Simulation summary

## ordered SrPtSb1.5As0.5 (space group Amm2, no. 38)
BEEF-vdW results
remark: doubtful: it includes the strain energy of another functional's geometry
formation energy referenced to the Cmcm phases of SrPtAs2 and SrPtSb2: -6.574 meV per atom